Formula & Space group & Functional & Result & lab value \\
\hline
SrAu2GaSn & P4/nmm & r2SCAN & occupation n_5d per Au atom 9.6; mean energy of the filled gold 5d states measured from the Fermi level -5.05 eV; occupation n_4s per Ga atom 1.5; mean energy of the filled gallium 4s states measured from the Fermi level -6.61 eV; occupation n_4p per Ga atom 2.6; mean energy of the filled gallium 4p states measured from the Fermi level -3.06 eV & - \\
Pb$_3$O$_2$I$_2$ & Pnma, no. 62 & HSE06 & theoretical lowest direct bandgap 3.06 eV; theoretical band gap including spin-orbit coupling 2.51 eV; theoretical lowest direct energy gap with spin–orbit effects 2.74 eV & - \\
monocalcium aluminate (CaAl$_2$O$_4$) & P2$_1$, no. 4 & r2SCAN & E_above_hull 15 meV/atom; E$_{coh}$ 6.26 eV/atom; density 2.94 g/cm3 & CaAl2O4 (orthorhombic): density = 2.98 g/cm³ (single crystal) \\
Li$_2$AgTcF$_8$ & Cmmm, no. 65 & r2SCAN & nearest-neighbour bond length d(Tc–F) 1.93 Å; nearest-neighbour bond length d(Li–F) 2.00 Å; nearest-neighbour bond length d(Ag–F) 2.03 Å & - \\
Cd2NiTeO6 & P21/c & r²SCAN+U & ΔE to next VB (same spin) 0.00 eV & - \\
C$_{18}$H$_{18}$O$_4$ & P$\bar{1}$, no. 2 & HSE06 & theoretical lowest direct bandgap 4.03 eV; theoretical band gap including spin-orbit coupling 3.90 eV & - \\
Sr$_2$As & Pnnm, no. 58 & r²SCAN+rVV10 & mean Sr Bader volume 32.3 Å³; mean As Bader volume 57.6 Å³ & - \\
LiGdO$_2$ & P2$_1$/c, no. 14 & r2SCAN & conduction-band density-of-states effective mass 0.56 m₀; effective DOS N$_c$ (T = 300 K) 1.1e+19 per cm³; energy of the next same-spin conduction band above the lowest conduction band 0.68 eV; hole effective mass 3.1 m₀; density of states effective mass of holes 6.0 m₀; effective density of states in the valence band at 300 K 3.7e+20 per cm³ & - \\
FrBiMgTe$_3$ & P2$_1$/m, no. 11 & r²SCAN+rVV10 & centre of gravity of the occupied Te 5p states with respect to the top of the valence band -1.46 eV & - \\
Ba2GeBi2 & P21/c & r²SCAN+rVV10 & occupation n_5p per Ba atom 6.0; centre of gravity of the occupied Ba 5p states with respect to the top of the valence band -13.89 eV; occupation n_4s per Ge atom 1.5; centre of gravity of the occupied Ge 4s states with respect to the top of the valence band -8.63 eV; occupation n_4p per Ge atom 2.9; occupation n_6s per Bi atom 1.8 & - \\
C$_{28}$H$_{32}$CdO$_9$ & C2, no. 5 & r²SCAN+rVV10 shifted to the HSE06 gap & long-wavelength index of refraction 1.77; electronic dielectric constant 3.14; index of refraction at 589 nm 1.83; long-wavelength birefringence 0.317; birefringence (λ = 589 nm) 0.387; Abbe coefficient 16 & - \\
CaSnSiO5 & C2/c & GW (G0W0 from r²SCAN) & theoretical VBM–CBM gap 6.34 eV & - \\
Zr$_2$PTe$_2$ & R$\bar{3}$m, no. 166 & r²SCAN+rVV10 & average Zr Bader charge 1.70 e; average P Bader charge -1.83 e; average Te Bader charge -0.79 e & - \\
CsKPoO$_3$ & P$\bar{3}$m1, no. 164 & r2SCAN & electron band mass 1.40 m₀ & - \\
BaPd2Si2 & Cmcm & r2SCAN & small-sphere absorption in water over the 400–700 nm range 21 μm²/μm³; small-sphere absorption in water over the 700–1350 nm range 8.1 μm²/μm³ & - \\
Ca$_2$Pt$_4$Sn$_3$Sb & P$\bar{4}$m2, no. 115 & r2SCAN & occupation n_5d per Pt atom 9.2; mean energy of the filled platinum 5d states measured from the Fermi level -3.62 eV; occupation n_5s per Sn atom 1.5; mean energy of the filled tin 5s states measured from the Fermi level -7.91 eV; occupation n_5p per Sn atom 2.9; mean energy of the filled tin 5p states measured from the Fermi level -3.56 eV & - \\
La3ZrAs4 & Cmmm & r²SCAN+rVV10 & E$_f$ -1.66 eV/atom & - \\
Ba$_2$Pd$_3$PtAs$_4$ & P$\bar{4}$m2, no. 115 & r2SCAN & mean Ba Bader volume 24.1 Å³; mean Pd Bader volume 19.7 Å³; mean Pt Bader volume 22.5 Å³; mean As Bader volume 20.5 Å³ & - \\
BaCu$_2$Sb$_2$Se$_6$ & P$\bar{1}$, no. 2 & r²SCAN+rVV10 & elastic constant C$_{45}$ 0.3 GPa; elastic constant C$_{46}$ -0.8 GPa; elastic constant C$_{56}$ 0.6 GPa & - \\
Y$_2$Au$_4$GaAl$_3$ & P$\bar{4}$m2, no. 115 & r2SCAN & PDOS(E$_F$) of yttrium 4d orbitals per eV per atom of Y 0.82; PDOS(E$_F$) of gold 5d orbitals per eV per atom of Au 0.091; PDOS(E$_F$) of gallium 4s orbitals per eV per atom of Ga 0.023; PDOS(E$_F$) of gallium 4p orbitals per eV per atom of Ga 0.26; PDOS(E$_F$) of aluminum 3p orbitals per eV per atom of Al 0.38 & - \\
Ir$_2$Si & Pnma, no. 62 & r2SCAN & G-modulus 118 GPa; elastic modulus (E) 312 GPa; Poisson's ratio (μ) 0.33; density 17 g/cm3; bulk modulus 303 GPa; universal elastic anisotropy index 0.38 & density = 17.066 g/cm³ (X-ray) \\
BaPtAg$_2$In$_4$ & R$\bar{3}$m, no. 166 & r2SCAN & PDOS(E$_F$) of barium 5d orbitals per eV per atom of Ba 0.55; PDOS(E$_F$) of platinum 5d orbitals per eV per atom of Pt 0.23; PDOS(E$_F$) of silver 4d orbitals per eV per atom of Ag 0.056; PDOS(E$_F$) of indium 5s orbitals per eV per atom of In 0.057; PDOS(E$_F$) of indium 5p orbitals per eV per atom of In 0.41 & - \\
Ba$_5$PdAu$_2$N & Cmc2$_1$, no. 36 & r2SCAN & electric field gradient (EFG) V$_{zz}$ at nitrogen nuclei -1.29 ×10²¹ V/m²; asymmetry parameter of the electric field gradient at N 0.39; absolute value of the nuclear quadrupole coupling constant of nitrogen 0.636 MHz; frequency of the uppermost N NQR line 0.539 MHz & - \\
MgMnCo$_2$C & P4/mmm, no. 123 & r2SCAN & small-sphere absorption in water over the 400–700 nm range 16 μm²/μm³; small-sphere absorption in water over the 700–1350 nm range 6.1 μm²/μm³ & - \\